Computed values

## Ca2RuH6 [Fm-3m]
r²SCAN results
ΔEf: -0.71 eV/atom

## tetragonal Ga2SnTe [I-42d]
HSE06 results
ΔEf: -0.20 eV/atom

## Rb2Sb2Te5 [P-1]
r2SCAN+rVV10 results
ΔEf: -0.48 eV/atom

## orthorhombic Dy6CoTe2 [Amm2], spin-restricted
r²SCAN results
ΔEf: -0.74 eV/atom

## monoclinic SrPr2Si2S8 [Cc]
r²SCAN results
ΔEf: -1.73 eV/atom

## monoclinic HfSi2O6 [C2/c]
r²SCAN results
ΔEf: -3.26 eV/atom

## rhombohedral ScFe3Co8Ga4 [R-3m]
r²SCAN results
ΔEf: -0.25 eV/atom

## orthorhombic Sr4FePtO8 [Cmmm]
HSE06 results
ΔEf: -2.12 eV/atom

## low-temperature V3O5
HSE06 results
ΔEf: -2.72 eV/atom
expt.: formation enthalpy = -1942.7 kJ/mol (298 K)

## monoclinic Cd3O2S [Cc]
HSE06 results
ΔEf: -0.90 eV/atom

## cubic ZnSc2O4 [Fd-3m]
r²SCAN results
ΔEf: -3.18 eV/atom

## orthorhombic Fe2CoAl [Immm]
r²SCAN results
ΔEf: -0.24 eV/atom

## yavapaiite-type BaGe(PO4)2 [C2/m]
r2SCAN0 results
ΔEf: -2.63 eV/atom

## monoclinic Ca2V3O8 [C2/m]
r2SCAN+U results
ΔEf: -2.84 eV/atom

## tetragonal BiIn3Te2 [I4/mmm]
r2SCAN+rVV10 results
ΔEf: -0.28 eV/atom

## LiY2TlO [P4/mmm]
r²SCAN results
ΔEf: -1.56 eV/atom

## BaSi2B2O8 [Pnma]
r²SCAN results
ΔEf: -3.00 eV/atom

## triclinic K2NaH2IO6·4H2O [P-1]
r²SCAN results
ΔEf: -1.15 eV/atom

## monoclinic Na2Ni3(PO4)2(OH)2 [C2/m]
r2SCAN+U results
ΔEf: -1.94 eV/atom

## orthorhombic Ag2MnSiSe4 [Pmn2_1]
r²SCAN results
ΔEf: -0.49 eV/atom

## tetragonal LaPt2Ge2, spin-restricted
r²SCAN results
ΔEf: -1.03 eV/atom

## monoclinic Lu2BeSi [P2_1/m], spin-restricted
r²SCAN results
ΔEf: -0.50 eV/atom

## Ti2Cu2Be15 [R-3m]
r²SCAN results
ΔEf: -0.20 eV/atom

## Mg6Ni [P-1]
r²SCAN results
ΔEf: -0.02 eV/atom

## arsenopyrite-type FeSbS
r2SCAN+rVV10 results
ΔEf: -0.29 eV/atom

## monoclinic NaNi4H8 [C2/m]
r²SCAN results
ΔEf: -0.09 eV/atom

## Bi2FeGaO6 [R3]
HSE06 results
ΔEf: -1.44 eV/atom

## rhombohedral Fe6Ga [R-3m]
r²SCAN results
ΔEf: -0.07 eV/atom

## cubic Ni2ZrO4 [Fd-3m]
r2SCAN+U results
ΔEf: -2.22 eV/atom

## rhombohedral Sr3Co2O6 [R-3c]
HSE06 results
ΔEf: -2.17 eV/atom

## CdCr2SeS3 [Imm2]
HSE06 results
ΔEf: -0.96 eV/atom

## monoclinic Fe3Ir4 [C2/m]
r²SCAN results
ΔEf: -0.11 eV/atom